We ran harmonic transition-state theory on rev-vdW-DF2 on the reaction MoO* → Mo* + O* on Mo(110) precovered with 10.7 O per nm² (lateral cell area: 1.12 nm²) (remark: this method missed its lab check on clean surfaces' barriers; the layer rearranges into a higher form than its reference, and a lower one may exist; an adsorbed state may be short-lived; the layer has a lower arrangement that the search missed; the saddle has no imaginary mode on a rigid slab; may be too fast, as any rise to the separated fragments isn't counted) and found that its lg(k_fwd/s⁻¹) at 200 °C is 3.3, its lg(k_fwd/s⁻¹) at 300 °C is 5.0 and its lg(k_fwd/s⁻¹) at 400 °C is 6.2.

We ran harmonic transition-state theory on RPBE//rev-vdW-DF2 on cyclo[CCCH2CH2CHCHCH2CH2]* + O* → cyclo[CCCH2CH2CHCHCH2CH]* + OH* on Ru(0001) and found that its log10 k_fwd (s⁻¹ per site, unit coverages) at 200 °C is -2.3, its log10 k_fwd (s⁻¹ per site, unit coverages) at 300 °C is 0.4, its log10 k_fwd (s⁻¹ per site, unit coverages) at 400 °C is 2.3 and its log10 of the reverse reaction rate per site in s⁻¹ at unit coverages and 300 °C is 4.3.

We ran harmonic transition-state theory on RPBE//rev-vdW-DF2 on the surface reaction CH2NH2_ads → CHNH2_ads + H_ads on single-crystal Cu(111) and found that its lg(k_fwd/s⁻¹) at 200 °C is 4.9, its lg(k_fwd/s⁻¹) at 300 °C is 6.4, its lg(k_fwd/s⁻¹) at 400 °C is 7.5 and its log10 of the reverse reaction rate per site in s⁻¹ at unit coverages and 300 °C is 9.0.

When the decomposition of surface-bound SiH2N(CH3)2 to surface-bound N(CH3)2 and SiH2 on silicon-terminated Mo5Si3(110) is calculated with harmonic transition-state theory on rev-vdW-DF2 (remark: this method missed its lab check on barriers), the lg(k_fwd/s⁻¹) at 200 °C is 3.4, the lg(k_fwd/s⁻¹) at 300 °C is 5.0, the lg(k_fwd/s⁻¹) at 400 °C is 6.1 and the log10 of the reverse reaction rate per site in s⁻¹ at unit coverages and 300 °C is 3.8.

We ran harmonic transition-state theory on optB88-vdW//rev-vdW-DF2 on the dissociation step *Ir(CH2CHCH2)(CH2CCH2) → *Ir(CH2CHCH2) + *CH2CCH2 on the (211) facet of Ir (remark: the same calculation in rev-vdW-DF2 missed its lab check on barriers) and found that its lg(k_fwd/s⁻¹) at 200 °C is 5.5, its lg(k_fwd/s⁻¹) at 300 °C is 6.9, its lg(k_fwd/s⁻¹) at 400 °C is 7.8 and its log10 of the reverse reaction rate per site in s⁻¹ at unit coverages and 300 °C is 5.4.

When the reaction cyclo[CH2CHCHCHCHCH]* → C6H6* + H* on Ru/Si-terminated CsCl-type RuSi(110) is calculated with harmonic transition-state theory on optB88-vdW//rev-vdW-DF2 (remark: the same calculation in rev-vdW-DF2 missed its lab check on barriers), the lg(k_fwd/s⁻¹) at 200 °C is 7.4, the lg(k_fwd/s⁻¹) at 300 °C is 8.6, the lg(k_fwd/s⁻¹) at 400 °C is 9.5 and the log10 of the reverse reaction rate per site in s⁻¹ at unit coverages and 300 °C is 6.0.

When the reaction SiH* → H* + Si* on Mo/Si-terminated tetragonal MoSi2(110) is calculated with harmonic transition-state theory on optB88-vdW//rev-vdW-DF2 (remark: the same calculation in rev-vdW-DF2 missed its lab check on barriers), the lg(k_fwd/s⁻¹) at 200 °C is 11.3, the lg(k_fwd/s⁻¹) at 300 °C is 11.6, the lg(k_fwd/s⁻¹) at 400 °C is 11.8 and the log10 of the reverse reaction rate per site in s⁻¹ at unit coverages and 300 °C is 10.8.

We ran harmonic transition-state theory on rev-vdW-DF2 on the decomposition of surface-bound CH2OH to surface-bound CH2 and OH on silicon-terminated Mo3Si(110) (remark: this method missed its lab check on barriers) and found that its lg(k_fwd/s⁻¹) at 200 °C is 8.4, its lg(k_fwd/s⁻¹) at 300 °C is 9.3, its lg(k_fwd/s⁻¹) at 400 °C is 9.8 and its log10 of the reverse reaction rate per site in s⁻¹ at unit coverages and 300 °C is 1.1.

We ran harmonic transition-state theory on RPBE//rev-vdW-DF2 on the reaction Al(C2H5)2I* → Al(C2H5)I* + C2H5* on Al-terminated Al3Ta(110) (remark: no saddle was found on the path) and found that its lg(k_fwd/s⁻¹) at 200 °C is 12.3, its lg(k_fwd/s⁻¹) at 300 °C is 12.5, its lg(k_fwd/s⁻¹) at 400 °C is 12.7, its log10 of the reverse reaction rate per site in s⁻¹ at unit coverages and 300 °C is 11.5 and its log₁₀ of the surface reaction probability per collision from the gas phase at 300 °C is -1.3.

We ran harmonic transition-state theory on r²SCAN+rVV10//rev-vdW-DF2 on the reaction CNH2* → NH2* + C* on Si-terminated ZrSi2(021) (axes c < a < b) (remark: the same calculation in rev-vdW-DF2 missed its lab check on barriers) and found that its lg(k_fwd/s⁻¹) at 200 °C is 8.4, its lg(k_fwd/s⁻¹) at 300 °C is 9.2, its lg(k_fwd/s⁻¹) at 400 °C is 9.9 and its log10 of the reverse reaction rate per site in s⁻¹ at unit coverages and 300 °C is -8.0.

We ran harmonic transition-state theory on r²SCAN+rVV10//rev-vdW-DF2 on the dissociation step *CH3N(C)CHCN(C)CH3 → *CH3N(C)CHC + *CH3NC on the (0001) facet of Co (remark: the same calculation in rev-vdW-DF2 missed its lab check on barriers) and found that its lg(k_fwd/s⁻¹) at 200 °C is 6.2, its lg(k_fwd/s⁻¹) at 300 °C is 7.4, its lg(k_fwd/s⁻¹) at 400 °C is 8.2 and its log10 of the reverse reaction rate per site in s⁻¹ at unit coverages and 300 °C is 3.3.

We ran harmonic transition-state theory on optB88-vdW//rev-vdW-DF2 on the reaction Ni(CH3N(CH2)CH2CH(CH3)O)(dmap)* → Ni(dmap)* + CH3N(CH2)CH2CH(CH3)O* on Ni-terminated δ-Ni2Si(100) (axes b < a < c) (dmap: 1-dimethylamino-2-propoxide) (remark: the same calculation in rev-vdW-DF2 missed its lab check on barriers; the saddle has no imaginary mode on a rigid slab) and found that its lg(k_fwd/s⁻¹) at 200 °C is 5.4, its lg(k_fwd/s⁻¹) at 300 °C is 6.8, its lg(k_fwd/s⁻¹) at 400 °C is 7.8 and its log10 of the reverse reaction rate per site in s⁻¹ at unit coverages and 300 °C is -2.0.